r2SCAN gives EuRu4B4 (I41/acd) an occupation n_5d per Eu atom of 1.9, an occupied Eu 5d band centre relative to E_F of -3.54 eV, an occupation n_4f per Eu atom of 6.6, an occupied Eu 4f band centre relative to E_F of -0.62 eV, an occupation n_4d per Ru atom of 7.2 and an occupied Ru 4d band centre relative to E_F of -2.82 eV.
r2SCAN predicts that Sc2Sn (P63/mmc) has an occupation n_3d per Sc atom of 1.9, an occupied Sc 3d band centre relative to E_F of -1.59 eV, an occupation n_5s per Sn atom of 1.4, an occupied Sn 5s band centre relative to E_F of -8.02 eV, an occupation n_5p per Sn atom of 3.4 and an occupied Sn 5p band centre relative to E_F of -2.72 eV.
r2SCAN gives Ti3Ta3N (Fd-3m, No. 227) an occupation n_3d per Ti atom of 2.7, an occupied Ti 3d band centre relative to E_F of -1.58 eV, an occupation n_5d per Ta atom of 4.2, an occupied Ta 5d band centre relative to E_F of -1.82 eV, an occupation n_2p per N atom of 4.2 and an occupied N 2p band centre relative to E_F of -4.32 eV.
r2SCAN gives La2MgCu4Ga3 (P-4m2, No. 115) an occupation n_4s per Ga atom of 1.3, an occupied Ga 4s band centre relative to E_F of -6.32 eV, an occupation n_4p per Ga atom of 2.7 and an occupied Ga 4p band centre relative to E_F of -2.20 eV.
r2SCAN gives FeRh15Ir4 (P4/mmm, No. 123) an occupation n_3d per Fe atom of 6.4, an occupied Fe 3d band centre relative to E_F of -3.67 eV, an occupation n_4d per Rh atom of 8.2, an occupied Rh 4d band centre relative to E_F of -3.20 eV, an occupation n_5d per Ir atom of 7.8 and an occupied Ir 5d band centre relative to E_F of -3.57 eV.
r2SCAN predicts that AgCrTiS4 (P2/m, No. 10) has an occupation n_3p per S atom of 4.7 and a S 3p-band center vs. VBM (occupied states) of -3.37 eV.
r2SCAN+rVV10 gives C5H15NO6P2 (P-1, No. 2) an occupation n_2p per C atom of 3.2, a C 2p-band center vs. VBM (occupied states) of -3.63 eV, an occupation n_1s per H atom of 0.6, a H 1s-band center vs. VBM (occupied states) of -4.75 eV, an occupation n_3p per P atom of 1.3 and a P 3p-band center vs. VBM (occupied states) of -4.88 eV.
r2SCAN predicts that Mn2ScSe3 (C2/m) has an occupation n_3d per Mn atom of 5.4, an occupied Mn 3d band centre relative to E_F of -3.98 eV, an occupation n_3d per Sc atom of 1.9, an occupied Sc 3d band centre relative to E_F of -3.43 eV, an occupation n_4p per Se atom of 4.9 and an occupied Se 4p band centre relative to E_F of -4.66 eV.
r2SCAN gives ordered ZrGa0.75Al0.25 (Pmm2, No. 25) an occupation n_3p per Al atom of 2.3 and an occupied Al 3p band centre relative to E_F of -2.22 eV.
r2SCAN predicts that scandium metaphosphate (Cc, No. 9) has an occupation n_3d per Sc atom of 1.1, a Sc 3d-band center vs. VBM (occupied states) of -3.34 eV, an occupation n_3p per P atom of 1.1, a P 3p-band center vs. VBM (occupied states) of -5.70 eV, an occupation n_2p per O atom of 5.0 and an O 2p-band center vs. VBM (occupied states) of -2.78 eV.
r2SCAN gives CaAgSn (P-6m2, No. 187) an occupation n_4d per Ag atom of 9.8, an occupied Ag 4d band centre relative to E_F of -4.78 eV, an occupation n_5s per Sn atom of 1.6, an occupied Sn 5s band centre relative to E_F of -7.21 eV, an occupation n_5p per Sn atom of 3.7 and an occupied Sn 5p band centre relative to E_F of -1.87 eV.
r2SCAN predicts that ZnBeO2 (I-42d, No. 122) has an occupation n_3d per Zn atom of 9.9, a Zn 3d-band center vs. VBM (occupied states) of -4.44 eV, an occupation n_2p per O atom of 5.2 and an O 2p-band center vs. VBM (occupied states) of -2.83 eV.
r2SCAN+U+rVV10 predicts that HgMnF2 (R-3m, No. 166) has an occupation n_5d per Hg atom of 10, an occupied Hg 5d band centre relative to E_F of -6.14 eV, an occupation n_3d per Mn atom of 5.1, an occupied Mn 3d band centre relative to E_F of -4.71 eV, an occupation n_2p per F atom of 5.7 and an occupied F 2p band centre relative to E_F of -7.28 eV.
r2SCAN gives Cs4TlPb3F12 (Im-3m, No. 229) an occupation n_5p per Cs atom of 5.9, an occupied Cs 5p band centre relative to E_F of -8.22 eV, an occupation n_6s per Tl atom of 1.4, an occupied Tl 6s band centre relative to E_F of -3.59 eV, an occupation n_6p per Tl atom of 0.5 and an occupied Tl 6p band centre relative to E_F of -4.95 eV.
r2SCAN+rVV10 predicts that ordered Sr0.5Ca0.5As (P-62m, No. 189) has an occupation n_4s per As atom of 1.7, an As 4s-band center vs. VBM (occupied states) of -10.27 eV, an occupation n_4p per As atom of 4.5 and an As 4p-band center vs. VBM (occupied states) of -2.16 eV.
r2SCAN predicts that Ca3MgCu3 (Cmcm, No. 63) has an occupation n_3d per Cu atom of 9.9 and an occupied Cu 3d band centre relative to E_F of -3.02 eV.
r2SCAN gives Hf4Ir3Pd (Pm, No. 6) an occupation n_5d per Hf atom of 2.9, an occupied Hf 5d band centre relative to E_F of -2.98 eV, an occupation n_5d per Ir atom of 8.0, an occupied Ir 5d band centre relative to E_F of -3.22 eV, an occupation n_4d per Pd atom of 9.2 and an occupied Pd 4d band centre relative to E_F of -4.07 eV.
r2SCAN gives CsBC3BrF9 (P213, No. 198) an occupation n_5p per Cs atom of 6.0, a Cs 5p-band center vs. VBM (occupied states) of -5.70 eV, an occupation n_2p per B atom of 2.1, a B 2p-band center vs. VBM (occupied states) of -3.21 eV, an occupation n_2p per C atom of 1.6 and a C 2p-band center vs. VBM (occupied states) of -6.97 eV.
r2SCAN+rVV10 gives BaAgSb (I41md, No. 109) an occupation n_5p per Ba atom of 6.0, a Ba 5p-band center vs. VBM (occupied states) of -13.72 eV, an occupation n_4d per Ag atom of 9.9, an Ag 4d-band center vs. VBM (occupied states) of -4.87 eV, an occupation n_5s per Sb atom of 1.7 and a Sb 5s-band center vs. VBM (occupied states) of -9.03 eV.
r2SCAN gives Ti3VGa2C2 (P3m1, No. 156) an occupation n_4p per Ga atom of 2.3, an occupied Ga 4p band centre relative to E_F of -2.75 eV, an occupation n_2p per C atom of 3.3 and an occupied C 2p band centre relative to E_F of -3.78 eV.
r2SCAN+U predicts that MnNbVO6 (Cm, No. 8) has an occupation n_3d per Mn atom of 5.1, a Mn 3d-band center vs. VBM (occupied states) of -2.60 eV, an occupation n_4d per Nb atom of 2.6, a Nb 4d-band center vs. VBM (occupied states) of -4.76 eV, an occupation n_3d per V atom of 2.9 and a V 3d-band center vs. VBM (occupied states) of -4.61 eV.
r2SCAN+rVV10 predicts that C9H6N2OS2 (P-1) has an occupation n_2p per C atom of 2.6, a C 2p-band center vs. VBM (occupied states) of -5.37 eV, an occupation n_1s per H atom of 0.7, a H 1s-band center vs. VBM (occupied states) of -6.37 eV, an occupation n_2p per O atom of 4.6 and an O 2p-band center vs. VBM (occupied states) of -3.74 eV.
r2SCAN predicts that HfNiAuAl (P-3m1, No. 164) has an occupation n_5d per Hf atom of 3.1, an occupied Hf 5d band centre relative to E_F of -2.90 eV, an occupation n_3d per Ni atom of 8.8, an occupied Ni 3d band centre relative to E_F of -2.39 eV, an occupation n_5d per Au atom of 9.5 and an occupied Au 5d band centre relative to E_F of -5.97 eV.
r2SCAN gives Cu2Zn3(AsO4)4 (P1, No. 1) an occupation n_4p per As atom of 1.2, an As 4p-band center vs. VBM (occupied states) of -4.82 eV, an occupation n_2p per O atom of 5.0 and an O 2p-band center vs. VBM (occupied states) of -2.76 eV.
r2SCAN predicts that Y5ScAs6 (C2/m) has an occupation n_4d per Y atom of 1.9, an occupation n_3d per Sc atom of 1.7, an occupied Sc 3d band centre relative to E_F of -2.20 eV, an occupation n_4s per As atom of 1.5, an occupied As 4s band centre relative to E_F of -10.39 eV and an occupation n_4p per As atom of 4.0.
r2SCAN gives Ti5Pt4Ga (P4/mmm, No. 123) an occupation n_3d per Ti atom of 2.9, an occupied Ti 3d band centre relative to E_F of -2.10 eV, an occupation n_5d per Pt atom of 8.9, an occupied Pt 5d band centre relative to E_F of -4.20 eV, an occupation n_4s per Ga atom of 1.1 and an occupied Ga 4s band centre relative to E_F of -6.98 eV.
r2SCAN+rVV10 predicts that Ba2(H2PO3)2(C2O4) (C2/c, No. 15) has an occupation n_3p per P atom of 1.5, a P 3p-band center vs. VBM (occupied states) of -5.16 eV, an occupation n_2p per O atom of 5.0 and an O 2p-band center vs. VBM (occupied states) of -2.79 eV.
r2SCAN+rVV10 predicts that Nd(HSeO3)(SeO3)·2H2O (P212121, No. 19) has an occupation n_5d per Nd atom of 1.1, a Nd 5d-band center vs. VBM (occupied states) of -2.99 eV, an occupation n_1s per H atom of 0.4, a H 1s-band center vs. VBM (occupied states) of -6.27 eV, an occupation n_4p per Se atom of 2.1 and a Se 4p-band center vs. VBM (occupied states) of -4.41 eV.
r2SCAN gives YFeAl2 (Cmcm, No. 63) an occupation n_4d per Y atom of 2.2, an occupied Y 4d band centre relative to E_F of -2.13 eV, an occupation n_3d per Fe atom of 6.8, an occupied Fe 3d band centre relative to E_F of -2.46 eV, an occupation n_3p per Al atom of 2.3 and an occupied Al 3p band centre relative to E_F of -2.71 eV.
r2SCAN predicts that CaPt2GeSi (P4/nmm) has an occupation n_5d per Pt atom of 9.0, an occupied Pt 5d band centre relative to E_F of -4.22 eV, an occupation n_4s per Ge atom of 1.5, an occupied Ge 4s band centre relative to E_F of -9.33 eV, an occupation n_4p per Ge atom of 3.1 and an occupied Ge 4p band centre relative to E_F of -3.97 eV.
r2SCAN predicts that Pd3Pt3Au2 (C2/m) has an occupation n_4d per Pd atom of 9.3, an occupied Pd 4d band centre relative to E_F of -2.41 eV, an occupation n_5d per Pt atom of 9.0, an occupied Pt 5d band centre relative to E_F of -2.93 eV, an occupation n_5d per Au atom of 9.7 and an occupied Au 5d band centre relative to E_F of -4.17 eV.
r2SCAN gives CsTlHfF6 (P312, No. 149) an occupation n_5d per Hf atom of 1.5, a Hf 5d-band center vs. VBM (occupied states) of -3.32 eV, an occupation n_2p per F atom of 5.6 and a F 2p-band center vs. VBM (occupied states) of -2.31 eV.